First-principles data

PtAg3 [C2/m] / DFT (r2SCAN) / volume: 17 Å³/atom
GaAlPAs [Pmm2] / hybrid DFT (HSE06) / calculated widest gap near the Fermi level: 1.937 eV / calculated gap between filled and empty levels: 1.937 eV
Sc2TiB6 [P-31m], Zr substituting for Sc, 1 in 12 / DFT (r2SCAN) / density of states within about 0.4 eV of the Fermi level: 0.247 states/eV per atom
Cs3RhF6 [R-3, rhombohedral], barium dopant on a cesium site (site 1 of 2), 1 in 9 / DFT (r2SCAN) / substitution energy: -1.5 eV